Li1 Mn1 S4 Zr1 [Imma, No. 74] by DFT-r2SCAN → formation energy per atom -1.43 eV atom⁻¹
Mn1 Ta1 Ti1(110) [I4mm, No. 107], 10.7-Å-thick slab by DFT-HSE06 → D(E) averaged from about 0.2 eV below to about 0.2 eV above E_F 0.527 states/eV per atom